DFT results

compound; space group; system; method; remark; result
the gas-phase dissociative ionization e⁻ + GeMe3(NH2) → GeMe2(NH2)⁺ + CH3 + 2 e⁻; -; -; ωB97M-V//ωB97X-D3(BJ); not checked against measurements; thermochemical reaction threshold ΔE(0 K) 9.24 eV
amorphous In₂O₃; -; "O atom (neighbours In at 2.10 Å (which has 4 O), In at 2.14 Å (6 O), In at 2.17 Å (5 O), In at 2.52 Å (6 O); 2.51 Å from the defect) at an O vacancy holding one H (charge 0; as H on metal; the missing O was bonded to 3 In; nearest metals In at 1.6 Å, In at 2.1 Å, In at 2.4 Å, In at 3.1 Å and In at 3.8 Å)"; LAK on r²SCAN geometries; "a learned potential made the glass; this form is never the stable one in HSE06"; "s contribution to the local spin moment in the PAW sphere 0.007 electrons; p contribution to the atom's net spin in its projector augmented-wave (PAW) sphere 0.060 electrons"
gas-phase dissociative electron attachment e⁻ + ZnH(NHtBu) → Zn(NHtBu) + H⁻; -; -; PBE0-D3(BJ)//ωB97X-D3(BJ); not checked against measurements; thermochemical reaction threshold ΔE(0 K) 2.76 eV
Si; -; substitutional tantalum (Ta_Si), q = -1, S = 2/2, without phonon–carrier scattering, n_def = 1×10²⁰ cm⁻³; r²SCAN + T-matrix and Boltzmann transport; "this method missed its lab check on dopants that give free carriers; leaves out scattering by the defect's spin or reorientation"; "mode-averaged phonon-defect scattering rate at 1 THz with only the interatomic force constants (IFCs) perturbed 0.18 ns⁻¹; mode-averaged phonon-defect scattering rate at 1.5 THz with only the interatomic force constants (IFCs) perturbed 0.96 ns⁻¹; mode-averaged phonon-defect scattering rate at 2 THz with only the interatomic force constants (IFCs) perturbed 3.5 ns⁻¹; mode-averaged phonon-defect scattering rate at 3 THz with only the interatomic force constants (IFCs) perturbed 38 ns⁻¹; mode-averaged phonon-defect scattering rate at 4 THz with only the interatomic force constants (IFCs) perturbed 210 ns⁻¹; mode-averaged phonon-defect scattering rate at 6 THz with only the interatomic force constants (IFCs) perturbed 100 ns⁻¹"
surface-mediated loss of the CH₃N(CH₃)CH₂CHN(CH₃)CH₃ ligand, Ni(CH₃N(CH₃)CH₂CHN(CH₃)CH₃)* → Ni* + CH₃N(CH₃)CH₂CHN(CH₃)CH₃*, on Al/Ni-terminated NiAl(110); -; -; rev-vdW-DF2; "this method missed its lab check; the saddle has no imaginary mode on a rigid slab; DFT didn't follow the whole path"; forward barrier Ea,fwd, referenced to the adsorbed reactant 1.23 eV
W vacancy in amorphous Ni₅₅W₄₅; -; mean of the per-site values; RPBE on r²SCAN geometries; "not checked against measurements; a learned potential made the glass; only 1 site gave a value; sites were chosen for an easy hop of the host's atom"; E_form with bulk W as the reference 1.64 eV
isolated Y⁰–Cd⁰ atom pair; -; spin-polarized (unrestricted), lowest state found; scalar-relativistic r²SCAN; -; "number of unpaired electrons (nα − nβ) at r = 1.3 Å 3; number of unpaired electrons (nα − nβ) at r = 1.4 Å 3; number of unpaired electrons (nα − nβ) at r = 1.5 Å 3; number of unpaired electrons (nα − nβ) at r = 1.6 Å 3; number of unpaired electrons (nα − nβ) at r = 1.8 Å 3; number of unpaired electrons (nα − nβ) at r = 2 Å 3"
activated complex in the gas-phase addition reaction between WO₂Cl₂ and NH₃ that gives WO(NH₂)(OH)Cl₂; -; on the singlet potential energy surface; ωB97X-D3(BJ); -; "r(H–N) for the bond being broken 1.41 angstrom; bond order (Mayer) of the H–N bond undergoing cleavage 0.33; forming W–N bond length 2.16 angstrom; Mayer bond order between the bond-forming W and N atoms 0.76; forming H–O bond length 1.14 angstrom; Mayer bond order between the bond-forming H and O atoms 0.56"
Cu(111) (clean) vs. a-HfO₂ (6.7 OH nm⁻²); -; initial uptake of Hf(NO3)4 with no inhibitor, gas-phase precursor at a pressure of 10 Pa; transition-state theory on r²SCAN+rVV10 (no better than guessing on published processes); "this method missed its lab check on sticking probabilities; first steps on ideal surfaces, not a film's selectivity; one patch of a glass that a learned potential made; this approach missed its lab check on selectivity; uptake on Cu(111) may be too high; uptake on HfO2 may be too high"; "log10 of the uptake rate ratio of Cu(111) to HfO₂ at 150 °C 0.0; log10 of the uptake rate ratio of Cu(111) to HfO₂ at 250 °C 0.0; log10 of the uptake rate ratio of Cu(111) to HfO₂ at 350 °C 0.0"
initially clean monoclinic HfO₂(-111) with 0.8 HF per nm² adsorbed; -; 1.31 nm² slab cell; r²SCAN+rVV10; a rebuilt layer, which a real surface needn't reach; vacuum level offset between the modified and unmodified surfaces (modified minus unmodified), referenced to the bulk-like region of the slab -0.15 eV
alpha-quartz GeO₂; P3₁21; yttrium on the germanium site (Y_Ge), global-minimum configuration found for each charge state; r²SCAN; not checked against measurements; "relaxation volume (charge state -1, electron reservoir at the VBM) 20.6 Å³; relaxation volume ΔV_rel of the -1 charge state, Fermi energy at the conduction band edge 13.9 Å³; strain derivative of the defect formation energy, dE_f/dε, for biaxial tension in the (001) plane, q = -1, EF at the VBM -81 meV/%; dE_f/dε for uniaxial stress ∥ [100] (ε > 0 in tension, q = -1, EF = E_VBM, min. over orientations) -48 meV/%; max. dE_f/dε over orientations (uniaxial stress ∥ [100], tensile ε > 0, q = -1, EF = E_VBM) 15 meV/%"
In-Ga-Zn oxide (amorphous, 2:1:2 metal atomic ratio); -; "O atom (bonded to 1 In, 1 Ga and 1 Zn; 2.37 Å from the defect) at an O vacancy holding two H (charge 0; as two H on metals; the missing O was bonded to 1 In, 1 Ga and 2 Zn; nearest metals Zn at 2.0 Å, Zn at 2.0 Å, Ga at 2.5 Å, In at 2.8 Å and Zn at 3.1 Å)"; r²SCAN; "not checked against measurements; a learned potential made the glass; includes a lasting rearrangement of the glass; with the core hole its sign may differ"; "O 1s XPS binding energy shift (initial-state approximation) referenced to the mean of all O sites in the defect-free film 0.09 eV; initial-state O 1s core-level shift (CLS) from the same atom's binding energy in the pristine structure -0.32 eV"
amorphous HfF₄; -; reaction Hf* + F* + CH4(g) → Hf(CH3)* + HF(g) at a top Hf atom (originally bonded to 6 F), 1.39 nm² slab cell; ωB97M-V//r²SCAN+rVV10; "not checked against measurements; one site of one small amorphous model"; reaction energy of the ligand's uptake 2.27 eV
C; Fd-3m; slip by 1/2[1-10] on (111), in the glide set; PBEsol on r²SCAN geometries; not checked against measurements; unstable stacking fault energy γ_usf with in-plane relaxation also allowed 5605 mJ/m²
bare CoSi₂(111) slab whose topmost trilayer is Si–Co–Si; -; "surface Co atom (bonded to 7 Si, and to Cl of the adsorbate; 0.5 Å below the adsorbate-free surface's top heavy atom) beside reacted SiHCl3 (split into Cl2Si (on Co and Si), H (on Si) and Cl (on Co and Si)), surface coverage 0.91 nm⁻²"; r²SCAN+rVV10; other products may be lower; "minimum bond distance r_min(Co–Si) 2.28 angstrom; largest bonded Co–Si distance 2.38 angstrom; Co–Cl bond length to the adsorbate 2.36 angstrom"
beta-Si3N4; P63/m; Ti on Si's site next to interstitial H, charge -1, atom: N with 2 Si at 1.65 to 1.69 Å and 1 Ti at 1.91 Å, 1.9 Å from the defect; HSE06 ΔSCF on r²SCAN geometries; such values missed their lab check; "N 1s BE shift referenced to the same crystallographic site in the pristine host -1.79 eV; N 1s core-level binding energy shift relative to the average over N sites in the perfect crystal -1.69 eV"
Al-site Cl at the coincidence interface of Al₃Sc(111) on O-terminated α-quartz SiO₂(0001); -; A = 0.87 nm² per solute, coincidence lattice of 3:4 surface meshes, azimuthal rotation 30°, SiO₂ strained by 1.7% and 1.7%; r²SCAN; "not checked against measurements; an idealized interface, with no sites tried inside the SiO2; the partner has distorted; a lower structure may exist"; ΔE_seg for the lowest-energy segregation site, bulk Al₃Sc substitutional reference (negative = attractive) -3.93 eV
bare, unpassivated (001) surface of the C54 polymorph of TiSi₂; -; "Mo atom (in ClMoO2; bonded to 2 O and Cl, and to 2 Si and Ti of the surface) of reacted MoO2Cl2 (split into ClMoO2 (on Si and Ti) and Cl (on Ti)), surface coverage 0.64 nm⁻²"; PBEsol ΔSCF on r²SCAN+rVV10 geometries; "its lab check passed, but had no case like this; the thin slab distorts; the surface is metastable, as it has a lower form; its calibration, in a metal, may not carry over; other products may be lower; less sure for a transition metal in a compound"; binding energy of the Mo 3d5/2 photoemission line (zero at the Fermi level, calibrated using one measured line) 228.48 eV
an isolated pair of neutral I and Ta atoms; -; lowest electronic state found, relative to the separate atoms; scalar-relativistic PBE0; "not checked against measurements; lacks spin-orbit coupling, which matters here"; "energy relative to the separated atoms at R = 1.8 Å 9.480 eV; energy relative to the separated atoms at R = 2 Å 1.984 eV; energy relative to the separated atoms at R = 2.2 Å -1.472 eV; energy relative to the separated atoms at R = 2.4 Å -2.912 eV"
gaseous TiCl4; -; name: titanium tetrachloride; ωB97M-V//ωB97X-D3(BJ); -; IP_vert 11.83 eV
gas-phase reaction cyclo[C(CHCH3)CHCHCHCH] → cyclo[C(CCH2)CHCHCHCH] + H2; -; -; PBE0-D3(BJ); not checked against measurements; "enthalpy of reaction at 298 K 184.2 kJ mol⁻¹; ΔrS(298 K, 1 bar) 116 J/(mol K)"
H_i defect in amorphous In-Zn oxide, cation ratio In:Zn = 1:5; -; mean over sites, EF = Ec, versus ½H₂; r²SCAN; "a learned potential made the glass; not checked against measurements; some of its traps are shallow in r2SCAN, and may ionise in a larger cell"; charged-state formation energy (q = -1) 1.02 eV
reaction Ru(cod)(CO)3(g) + 11 O2(g) → Ru(s) + 8 CO2(g) + 3 CO(g) + 6 H2O(g); -; cod: 1,5-cyclooctadiene; r²SCAN+rVV10//rev-vdW-DF2; this method missed its lab check, putting depositions too far uphill; "reaction energy (electronic) -42.50 eV; ΔG at 200 °C with each gas at 1 bar -45.86 eV; ΔG at 300 °C with each gas at 1 bar -46.56 eV; ΔG at 400 °C with each gas at 1 bar -47.27 eV"
cyclo[CH2CH2CH2CHCHCH] adsorbed on Ir(211); -; -; r²SCAN+rVV10//rev-vdW-DF2; the same calculation in rev-vdW-DF2 missed its lab check; formation energy w.r.t. CH₄(g) + H₂(g) 3.30 eV